Calculated properties

Calculations on ordered Mg0.5Zn0.5Pb2SnSe2S2 in Pm, no. 6 with PBEsol yield an average volume per atom of 25 Å³/atom.

With r2SCAN, we obtain for Bi2MgO6 in P-31m, no. 162 (remark: doubtful) a direction-averaged hole mass m_h (harmonic mean) of 3.672 mₑ.

With GFN1-xTB (tight binding), we obtain for Al3Ga2InP6 in R3, no. 146 a VRH shear modulus G of 35.18 GPa, an E_VRH of 90.50 GPa, a stiffness matrix element C11 of 122.3 GPa, a stiffness matrix element C12 of 51.15 GPa, a stiffness matrix element C13 of 36.36 GPa and a stiffness matrix element C33 of 143.4 GPa.

With r2SCAN, we obtain for Cu2SrO2 in I41/amd, no. 141 (+2% (001) biaxial strain) a strain perpendicular to the (001) plane of -1.346 %.

With r2SCAN, we obtain for Sn2Nb3 in P4/mbm, no. 127 a ΔE_f of 0.0 eV atom⁻¹.

With HSE06, we obtain for Pt2BaAs in I-42d, no. 122 (remark: doubtful) an average volume per atom of 28 Å³/atom.

With PBEsol, we obtain for ordered Cs0.5Rb0.5MgSb0.75As0.25 in I4mm, no. 107 (remark: without LO-TO splitting) a highest phonon wavenumber at q = 0 (without LO–TO splitting) of 274 cm^-1.

Calculations on Sr3Ca3HfO8 in C2/m (-2% uniaxial strain along [001]) with mBJ yield a calculated smallest direct gap of 5.482 eV.

Calculations on Hg8S6TeSe in Pm with r2SCAN (remark: doubtful: two programs disagree under PBEsol) yield an average nearest-neighbour interatomic distance of 2.588 angstrom and a c of 14.23 angstrom.

Calculations on ordered CuIn0.5Al0.5O2 in P2/m, no. 10 (under 3 GPa pressure) with mBJ yield an electron band mass of 0.65 mₑ.

With rVV10, we obtain for Pt2HfSe5Te in P3m1, no. 156 (at the lattice parameters of VPt2Se5Te) a density of states within about 0.2 eV of the Fermi energy of 0.184 states/eV per atom.

With HSE06, we obtain for Cs2GeCl5Br in I4mm, no. 107 (under uniaxial strain of +3% in the [001] direction, other dimensions fixed) an average nearest-neighbour interatomic distance of 2.651 angstrom, a shortest Cl–X distance (X in the first shell) of 2.303 angstrom and a longest Cl bond length in the first coordination shell of 2.305 angstrom.